Computed values

Task: estimate the HSE06 (partly with r²SCAN force constants) + T-matrix and Boltzmann transport result for the point defect Sb_Zn in ZnInGaO4 in No. 160 (ordered model, charge +2, 1 unpaired electron, no free-carrier scattering, averaged over directions) (remark: the same calculation in r2SCAN missed its lab check on dopants that give free carriers; the defect's scattering is probably a little low; leaves out scattering by the defect's spin or reorientation; the real, disordered material conducts heat much less well).
Answer: defect concentration n_d that lowers κ_L by 10% at 300 K 4.3e+18 cm⁻³ and defect concentration n_d that lowers κ_L by 50% at 300 K 1.1e+20 cm⁻³